DFT results

[PBEsol] half-Heusler ZrPdGe in #216 (remark: doubtful): static relative permittivity = 23
[PET-OMAD-S (machine-learned potential)] HfZr₃Ga₄Sb₄ in #107: maximum phonon frequency at Γ (simulation cell) = 217.5 1/cm
[MACE-MPA-0+D3(BJ) (machine-learned potential)] CsRb₂ReO₄ in #82: ΔEf = -1.8 eV per atom
[PET-OMat-S+D3(BJ) (machine-learned potential)] Rb₂BaThTe₄ in #10: bulk modulus K = 24 GPa
[r²SCAN-L] Y₄RuCu₃ in #123: ΔEf = -0.3 eV per atom
[r2SCAN] BaZnMgTe₃ in #63: average electron effective mass = 0.22 m_0
[HSE06] NaAg₂Cl₃ in #139: ΔEf = -1.0 eV per atom
[PBEsol] FePtNi10 in C2/m: formation energy referenced to the Cmmm phases of FeNi₅ and PtNi₅ = 7.764 meV atom⁻¹, Poisson's ratio (Hill) = 0.303, longitudinal sound velocity vl (polycrystalline) = 5.914 km s⁻¹, aggregate shear-wave velocity VS = 3.145 km s⁻¹, Debye temperature from elastic wave velocities = 471.6 K
[PET-OMat-S (machine-learned potential)] ScNbMoGa in #99, (110) plane strained biaxially by +1%, remaining dimensions unchanged: lowest zone-centre optic mode frequency (negative when imaginary) = 115.5 1/cm
[HSE06] TlSe-type InGaTe₂: ΔEf = -0.4 eV per atom
[PBEsol] Cu2NiAl3 in P4/mmm: ΔEf = -0.4 eV per atom
[PET-OMat-S (machine-learned potential)] MgAgAl4 in C2/m, +2.4% biaxial strain in the (001) plane, other dimensions held (remark: without LO-TO splitting): highest-frequency Γ mode without LO–TO splitting = 278 1/cm
[vdW-DF-C09] Hg₅ZnSe₂Te₄ in #156: V/N = 31 Å³ per atom
[PBEsol] HfGe2TiO8 in Cmmm: V/N = 10 Å³ per atom
[PBEsol] CsLiMnTe₂ in #119 (remark: not the ground state): reciprocal of the direction-averaged inverse hole effective mass = 0.459 m_0, Hill-averaged shear modulus GH = 13.30 GPa, Hill Young's modulus EH = 33.05 GPa, elastic constant C11 = 44.85 GPa, elastic constant C12 = 9.96 GPa, elastic constant C13 = 13.82 GPa
[r2SCAN] rock-salt HfN in Fm-3m, +1.6% uniaxial strain along [111], other dimensions held: average nearest-neighbour interatomic distance = 2.275 Å, d_min(Hf–first shell) = 2.275 Å, d_max from Hf to its first coordination shell = 2.275 Å